Simulation summary

Compound & Space group & System & Theory & Workfunction [eV] \\
\hline
cubic LiPt₂Al (111) surface & No. 225 & - & r²SCAN+rVV10 & 3.5 \\
monoclinic KNi₂As₂ (001) surface & No. 12 & without spin polarization & r²SCAN & 1.0 \\
rhombohedral Lu₂C (10-17) surface & No. 166 & - & GGA-PBE & 3.0 \\
orthorhombic LaPt (111) surface & No. 63 & - & r²SCAN+rVV10 & 3.0 \\
tetragonal Sc₅CO₄ (310) surface & No. 87 & - & r²SCAN & 2.2 \\
tetragonal RhPb₂ (100) surface & No. 140 & - & r²SCAN+rVV10 & 4.0 \\
tetragonal GeVSe (001) surface & No. 129 & - & r²SCAN & 5.0 \\
hexagonal Ti₂SnN (0001) surface & No. 194 & - & r²SCAN & 5.0 \\